## tetragonal Ga3Pd4MgCa2 (P-4m2, #115)
r2SCAN results
reflectivity (450 nm): 58 %
reflectivity (550 nm): 69 %
reflectivity (633 nm): 72 %
reflectivity (650 nm): 72 %

## tetragonal PdWTi2 (P4/mmm, #123)
r2SCAN results
mean Ti Bader volume: 10.0 Å^3
mean W Bader volume: 21.8 Å^3
mean Pd Bader volume: 20.4 Å^3